First-principles data

1. aqueous cleavage of the Si-Si bond of SiH(OSiH3)2-SiH3 (a cluster model of silicon's native oxide) by F⁻, with 3 extra explicit water molecules and 1 M etchant, via an associative route: PBE0-D3(BJ)/SMD//B3LYP-D4 (remark: this method missed its lab check; B3LYP-D4 and ωB97M-V disagree, so the saddle may be misplaced) ΔG‡(25 °C, largest rise from reactants or any earlier minimum) 61.6 kJ mol⁻¹, log10 of the Eyring rate constant per bond (s⁻¹) at 25 °C and 1 M etchant 2.0
2. aqueous cleavage of the Sn-O bond of Sn(OH)3-OIn(OH)2(H2O) (a cluster model of an oxide of In, Ga, Zn or Sn, such as IGZO or ITO) by H2O2 (keeping its O-O bond), microsolvated by 3 extra waters, 1 mol/L etchant, metal binds the entering ligand first: ωB97M-V/C-PCM//B3LYP-D4 (remark: this method missed its lab check; the metal has fewer neighbors than in many solids, so may react far more easily than its film; the metal may hold too few waters; ωB97M-V's barriers on metals are below measured ones; forms with a further bridge, which can be much lower, were left out) ΔG‡(25 °C, largest rise from reactants or any earlier minimum) 42.0 kJ mol⁻¹, log10 of the Eyring rate constant per bond (s⁻¹) at 25 °C and 1 M etchant 5.4
3. oxidation by aqueous H2O2 of the Si–Si bond in silicon modeled as a Si(OH)3–SiH3 cluster, 1 M etchant, +4 explicit H2O, multi-step oxidation: ωB97M-V/SMD//B3LYP-D4 (remark: this method missed its lab check) ΔG‡(25 °C, largest rise from reactants or any earlier minimum) 95.8 kJ mol⁻¹, log10 of the Eyring rate constant per bond (s⁻¹) at 25 °C and 1 M etchant -4.0, log10 of the bimolecular Eyring rate constant per bond (L mol⁻¹ s⁻¹, 25 °C, dilute limit) -4.0
4. aqueous cleavage of the Si-O bond of Si(OSiH3)2(CH3)-OSiH3 (a cluster model of a low-k organosilicate) by water (helped by H2PO4⁻), with 3 extra explicit water molecules and 1 M etchant, via an associative route: PBE0-D3(BJ)/SMD//B3LYP-D4 (remark: this method missed its lab check) ΔG‡(25 °C, largest rise from reactants or any earlier minimum) 84.5 kJ mol⁻¹, log10 of the Eyring rate constant per bond (s⁻¹) at 25 °C and 1 M etchant -2.0
5. the aqueous cleavage of the Si-N bond of Si(NH2)2F-NHSiH3 (a cluster model of silicon nitride) by water, 1 further explicit water, in pure water, associative path: LC-ωPBE-D3(BJ)/SMD//B3LYP-D4 (remark: this method missed its lab check; ωB97M-V's Si-N barriers are far below those from measured etch rates) ΔG‡(25 °C, largest rise from reactants or any earlier minimum) 68.9 kJ mol⁻¹, log10 of the Eyring rate constant per bond (s⁻¹) in pure water at 25 °C 0.7
6. aqueous cleavage of the Si-N bond of Si(NH2)2F-NHSiH3 (a cluster model of silicon nitride) by acetic acid, with 3 extra explicit water molecules and 1 M etchant, via an associative route: r²SCAN-D4/SMD//B3LYP-D4 (remark: this method missed its lab check; probably overstates the barrier, as another protonated group would leave first; ωB97M-V's Si-N barriers are far below those from measured etch rates) ΔG‡(25 °C, largest rise from reactants or any earlier minimum) 47.5 kJ mol⁻¹, log10 of the Eyring rate constant per bond (s⁻¹) at 25 °C and 1 M etchant 4.5
7. aqueous silicon–hydrogen bond oxidation in the Si(GeH3)(SiH3)(OH)–H cluster model of SiGe with H2O2 as the oxidant, 1 M etchant, +3 explicit H2O, multi-step oxidation: ωB97M-V/C-PCM//B3LYP-D4 (remark: this method missed its lab check) ΔG‡(25 °C, largest rise from reactants or any earlier minimum) 130.4 kJ mol⁻¹, log10 of the Eyring rate constant per bond (s⁻¹) at 25 °C and 1 M etchant -10.0
8. reaction of the OH⁻ anion with Si(CH3)(OH)2–NHSiH3 (model compound for SiCN) that cleaves the Si–N linkage in water, extra explicit waters: 3, etchant: 1 M, mechanism: associative, path: alternative to the lowest found: PBE0-D3(BJ)/SMD//B3LYP-D4 (remark: this method missed its lab check; ωB97M-V's Si-N barriers are far below those from measured etch rates) ΔG‡(25 °C, largest rise from reactants or any earlier minimum) 68.4 kJ mol⁻¹
9. aqueous Si–Si hydrolysis of the silicon model cluster SiH2(SiH3)–SiH3, direct reaction in pure water with no adduct, 3 more waters included explicitly, alternative to the lowest route found: DLPNO-CCSD(T)/CBS//B3LYP-D4 plus ωB97M-V/SMD solvation (remark: this method missed its lab check) ΔG‡(25 °C, largest rise from reactants or any earlier minimum) 156.6 kJ mol⁻¹
10. Si–O bond rupture in Si(OH)3-OH on reaction with H3PO4 in aqueous medium, extra explicit waters: 3, etchant: 1 M, mechanism: associative, path: alternative to the lowest found: r²SCAN-D4/SMD//B3LYP-D4 (remark: this method missed its lab check) ΔG‡(25 °C, largest rise from reactants or any earlier minimum) 50.9 kJ mol⁻¹
11. Ge–Si oxidation reaction between HO2⁻ and the GeH(SiH3)2–SiH3 molecular cluster model of SiGe in aqueous solution, 1 M etchant, +3 explicit H2O, multi-step oxidation: r²SCAN-D4/SMD//B3LYP-D4 (remark: this method missed its lab check; ωB97M-V's barriers for Ge and SiGe are far above those from measured etch rates) ΔG‡(25 °C, largest rise from reactants or any earlier minimum) 35.5 kJ mol⁻¹, log10 of the Eyring rate constant per bond (s⁻¹) at 25 °C and 1 M etchant 6.6
12. aqueous cleavage of the Si-N bond of Si(SiH3)(NH2)2-NHSiH3 (a cluster model of silicon-rich nitride) by HF, with 3 extra explicit water molecules and 1 M etchant, via an associative route: ωB97M-V/C-PCM//B3LYP-D4 (remark: this method missed its lab check; probably overstates the barrier, as another protonated group would leave first; ωB97M-V's Si-N barriers are far below those from measured etch rates) ΔG‡(25 °C, largest rise from reactants or any earlier minimum) 70.2 kJ mol⁻¹, log10 of the Eyring rate constant per bond (s⁻¹) at 25 °C and 1 M etchant 0.5